Simulation summary

* CrInS3 [No. 36], nanosheet, 2-layer stack: r²SCAN+rVV10 average nearest-neighbor distance 2.429 angstrom, separation of the outermost nuclei along the surface normal 15.53 angstrom, mean interlayer d-spacing 8.939 angstrom
* SrIrNiZn, (11-20) film, about 8 Å thick, with Co for the outermost Ir: GGA-PBEsol average nearest-neighbor distance 2.478 angstrom, separation of the outermost nuclei along the surface normal 6.414 angstrom, nearest-neighbor distance between a substituted site and the rest of the film 2.269 angstrom